DFT results

r2SCAN gives Na substituting for Al (site 1 of 3) in MoAl5 [P6322] (1 in 40) a substitution energy E_sub of 2.21 eV.

r2SCAN predicts that a neutral V vacancy (next to 4 Al and 10 V) in V3Al [Cmmm] (36-atom cell) has an electronic DOS in a window of about ±0.4 eV centered on the Fermi energy of 1.095 states/eV per atom.

r2SCAN gives a Se_i⁰ center in Cd5Zn2S6Se [R3m, No. 160] (42-atom supercell, elemental reference states) a formation energy E_f of 1.96 eV.

HSE06 gives a V_O⁰ center (5-fold site) in Sr2HfPtO6 [C2/m, No. 12] (cell size N_atoms = 30) a largest displacement of a host atom of 0.327 angstrom.

LAK gives a neutral Sb-on-Sr antisite in Sr4Sb3 [I-43d] (28-atom cell) an electronic DOS in a window of about ±0.4 eV centered on the Fermi energy of 0.556 states/eV per atom.

PBEsol gives Ti6NbBi [Amm2] an electronic DOS in a window of about ±0.4 eV centered on the Fermi energy of 1.224 states/eV per atom, a shear modulus (VRH average) of 39.16 GPa, a VRH Young's modulus of 105.7 GPa, a ν_VRH of 0.349, a longitudinal sound speed in the polycrystalline material of 4.923 km/s and a transverse acoustic velocity v_T in polycrystalline form of 2.369 km/s.

PET-MAD-S 1.6 (machine-learned potential) predicts that a Pb_Sn center (site 1 of 4) in Ba2Ga3Sn5 [C222, No. 21] (1 in every 15 substituted) has a substitution energy E_sub of 0.16 eV.

vdW-DF3-opt2 predicts that the (010) surface of Sc5AlN6 [Cmmm] (19.8 Å film) has a valence band maximum below the vacuum level of 3.66 eV.

LDA gives a P_O center (2-fold site) in NaInGe2O6 [C2/c, No. 15] (1 in every 24 substituted) a net spin magnetization integrated over the cell of 1 μ_B and a max. atomic spin moment m_s of 0.815 μ_B.

PBEsol gives La2NiTiO6 [R-3] (remark: not the ground state; doubtful) a conduction-band effective mass of 1.01 m0.

HSE06+D3(BJ) predicts that Ta2Te8ICl [P1] (remark: doubtful: it includes the strain energy of another functional's geometry) has a formation energy referenced to the P-1 phases of TaTe4I and TaTe4Cl of 7.229 meV atom⁻¹.

r²SCAN+rVV10 gives a V_Si⁰ center in ThCo9Si2 [I41/amd, No. 141] (cell size N_atoms = 24) an electronic DOS in a window of about ±0.4 eV centered on the Fermi energy of 0.911 states/eV per atom, a spin polarisation near the Fermi level of -50.94 %, a net spin magnetization integrated over the cell of 26.77 μ_B and a max. atomic spin moment m_s of 1.802 μ_B.